The reaction Ru(cymene)(chd) → C16H21Ru* + H* (by C-H scission; Ru(cymene)(chd) = (1,3-cyclohexadiene)(p-cymene)ruthenium) at a full inhibitor layer of aniline (bound by aniline → C6H6N* + ½ H2; 1.9 per nm²) on bare ruthenium(0001) (1.57 nm² of surface per supercell) was studied in optB88-vdW//r²SCAN+rVV10 (remark: not checked against measurements), where its saddle-point energy relative to the isolated reactants equals -0.22 eV, its activation energy from the adsorbed state equals 1.08 eV, its change in transition-state energy on inhibition, inhibited minus uninhibited, most favourable site on each surface equals 1.52 eV and its energy of the adsorbed products relative to the separated reactants equals -0.71 eV.
Within HSE06-D3(BJ)//r²SCAN+rVV10, the reaction O-[C3H9Si]* + Ru(EtCp)(dmpd) → O-Ru(EtCp)* + [C3H9Si]dmpd (Ru(EtCp)(dmpd) = (2,4-dimethylpentadienyl)(ethylcyclopentadienyl)ruthenium) at a full inhibitor layer of (dimethylamino)trimethylsilane (bound by SiMe3(NMe2) + H* → SiC3H9* + C2H7N; 2.8 per nm²), less one molecule per cell, on amorphous SiO2 with 4.1 OH per nm² (1.45 nm² cell) (remark: not checked against measurements; a higher saddle may lie on the way; from a constrained structure, not a true saddle; one patch of a glass that a learned potential made; the slab has a lower form) is found to have a saddle-point energy relative to the isolated reactants of 2.15 eV and an activation energy from the adsorbed state of 3.02 eV.
Within r²SCAN+rVV10, the reaction O-H* + MoO2Cl2 → O-MoO2Cl* + HCl at a full inhibitor layer of ethanethiol (bound by EtSH + OH* → C2H5S* + H2O; 4.5 per nm²) on amorphous Al2O3 surface bearing 7.2 OH groups per nm² (1.11 nm² of surface per supercell) (remark: not checked against measurements; an unconfirmed saddle; one patch of a glass that a learned potential made; the slab has a lower form) is found to have a saddle-point energy relative to the isolated reactants of 0.35 eV and an activation energy from the adsorbed state of 1.35 eV.
The reaction Ru(tmm)(CO)3 → Ru(tmm)(CO)2* + CO (Ru(tmm)(CO)3 = tricarbonyl(trimethylenemethane)ruthenium) at a full inhibitor layer of (dimethylamino)trimethylsilane (bound by SiMe3(NMe2) + H* → SiC3H9* + C2H7N; 2.0 per nm²) on β-Si3N4(0001) surface with OH and NH densities of 6.0 and 6.0 nm⁻², respectively (1.50 nm² of surface per supercell) was studied in r²SCAN+rVV10 (remark: not checked against measurements; a higher saddle may lie on the way; an unconfirmed saddle; the slab has a lower form), where its saddle-point energy relative to the isolated reactants equals 2.49 eV, its activation energy from the adsorbed state equals 2.93 eV and its change in transition-state energy on inhibition, inhibited minus uninhibited, most favourable site on each surface equals 1.35 eV.